Task: estimate the hybrid DFT (HSE06) result for the (1 0 0) surface plane of orthorhombic SrGa<sub>2</sub>O<sub>4</sub> (strontium gallate) [Ama2, orthorhombic] (GaO-terminated, with O beneath, from the bulk band edges).
Answer: ionization energy 8.99 eV

Task: estimate the hybrid DFT (HSE06) result for the (10-11) surface of Na2GeTeO6 [P-31c] (ending in O over Na, from the bulk band edges).
Answer: ionization energy 8.02 eV